Computed values

## amorphous SiO2 with 4.1 OH groups/nm², N atom (bonded to O and Si of the surface; accepting an H bond from O) of adsorbed atomic N, at a coverage of 0.69/nm²
r2SCAN+rVV10 results
remark: one small patch, and a learned potential made the glass; the surface is metastable, as it has a lower form; a bond of the surface opens
adsorbate–surface N–O bond length: 1.37 Å
adsorbate–surface N–Si bond length: 1.76 Å
d(H···A) of the H-bond accepted from O: 1.78 Å
vertical offset Δz from the highest non-H atom of the pre-adsorption surface: -1.1 Å

## monoclinic ZrO2 [P2_1/c, #14], Ge–N defect pair (Ge_Zr–N_O), charge state +1, 3-fold coordinated O site, C1 symmetry
HSE06 at r2SCAN's lattice results
d(N–O) at the defect: 1.463 Å

## HfZrO4 [Pc, #7], N–Sc defect pair (N_O–Sc_Hf), polar orthorhombic phase, alternating Hf and Zr (001) planes, 0 charge state, 3-fold coordinated O site, C1 symmetry
PBEsol at r2SCAN's lattice results
d(N–O) at the defect: 1.494 Å

## MgO [Fm-3m], N on O's site next to a vacancy of Mg, charge +1, Cs symmetry
RPBE at r2SCAN's lattice results
d(N–O) at the defect: 1.333 Å

## c-In2O3, Mg–N defect pair (Mg_In–N_O), C1-symmetric defect with net charge +2
r2SCAN meta-GGA results
d(N–O) at the defect: 1.262 Å
mean Mg–O distance (defect Mg to 3 O neighbours): 2.014 Å
total spin magnetic moment: 2 μB

## bixbyite Y2O3, N–vacancy defect pair (N_O–Va_Y), C1-symmetric defect with net charge 0
PBEsol at r2SCAN's lattice results
d(N–O) at the defect: 1.257 Å